DFT results

Nb4ZnSi (P4/mcc) by DFT-PBEsol => compression modulus 189 GPa
SnHgSe2 (R3m) by SevenNet-l3i5+D3(BJ) (machine-learned potential) => compression modulus 26 GPa
Ti3TaSn2 (P-3m1, #164) by DFT-PBEsol => compression modulus 138 GPa
WCoPt2 (I4/mmm) by EAM (force field) => compression modulus 240 GPa
Ga6AlBN4As4 (P1) by PET-OMat-S (machine-learned potential) => compression modulus 92 GPa
LaAuAl6 (P4/mmm, #123) by PET-OMAD-S (machine-learned potential) => compression modulus 77 GPa
YLu3Si4 (Cm) by PET-MAD-S 1.6 (machine-learned potential) => compression modulus 87 GPa
RbLiH2Br3Cl (P1) by DFT-PBEsol => compression modulus 12 GPa